DFT results

| Compound | Symmetry | System | Method | Remark | Result |
|---|---|---|---|---|---|
| ordered AgAl0.75In0.25Se2 | C2 | - | r2SCAN | - | mean atomic volume 25.4 Å³/atom |
| WSnS2Te2 | Cm | two-dimensional crystal, 1L nanosheet | r2SCAN+rVV10 | - | density of states within about 0.2 eV of the Fermi energy 0.368 states/eV per atom |
| TiCoAl | Cmcm | (001) surface, 10.0 Å film | mBEEF | - | density of states within about 0.2 eV of the Fermi energy 0.809 states/eV per atom |
| AgSnBi | R-3m | neutral Sn monovacancy, supercell size: 24 atoms | r2SCAN | - | density of states within about 0.4 eV of the Fermi energy 0.273 states/eV per atom |
| TaFePt14 | P4/mmm | - | LDA | - | density of states within about 0.4 eV of the Fermi energy 1.050 states/eV per atom; spin polarization P close to the Fermi level -2.10 %; largest local spin magnetic moment μ_spin 3.205 Bohr magnetons |
| Ag2CuSn | Pmmn | - | PBEsol | - | mean atomic volume 16.8 Å³/atom |
| Ag2HgSiSe3Te | Cm | Sb substitutional on Se (site 2 of 2), substitution level 1/12 | PET-OMAD-S (machine-learned potential) | - | substitution energy 1.13 eV |
| La3Al5SnO14 | P321 | - | r2SCANh | - | calculated bandgap energy 5.64 eV |
| Au7Cd3 | C2/m | - | PET-MAD-S 1.6 (machine-learned potential) | - | θD^el 130.1 K |
| ordered Hf0.25Zr0.75S0.25Te1.75 | P3m1 | - | HSE06+D3(BJ) | - | density of states within about 0.4 eV of the Fermi energy 0.145 states/eV per atom |
| CaSnO3 | R-3 | Ag substituting for Ca, 1 in 8 | optB88-vdW | - | total spin magnetic moment of the cell 1 Bohr magnetons; largest local spin magnetic moment μ_spin 0.359 Bohr magnetons |
| ordered In0.25Al0.75As0.75Sb0.25 | R3m | neutral As on the Sb site, 32-atom supercell, referenced to the pure elements | HSE06 | doubtful: it includes the strain energy of another functional's geometry | formation enthalpy -0.76 eV |
| ordered Ga0.125Al0.875N | Fmm2 | neutral Al monovacancy (site 2 of 4), supercell size: 48 atoms | PBEsol | doubtful: the moment doesn't fit the electron count, so bands are partly filled on this k-mesh | total spin magnetic moment of the cell 0.893 Bohr magnetons; largest local spin magnetic moment μ_spin 0.113 Bohr magnetons |
| TiNb4TaC6 | P1 | neutral C monovacancy (next to 4 Nb and 2 Ta), supercell size: 36 atoms | r2SCAN+SOC | - | density of states within about 0.4 eV of the Fermi energy 0.325 states/eV per atom |
| Pb2CdSe2Te | P-3m1 | neutral Te on the Pb site, supercell size: 24 atoms | HSEsol | - | calculated largest energy gap near the Fermi level 0.799 eV; calculated HOMO-LUMO gap 0.799 eV |
| Pd5Sn | R32 | Au substituting for Pd (next to 10 Pd and 2 Sn), 1 in 20 | HISS | - | density of states within about 0.4 eV of the Fermi energy 0.353 states/eV per atom |